[optB88-vdW//rev-vdW-DF2] CHCHCHC + O → CCHCHC + OH reaction with all species adsorbed on Ru(0001) (remark: the same calculation in rev-vdW-DF2 missed its lab check): activation barrier from the separately adsorbed reactants = 1.54 eV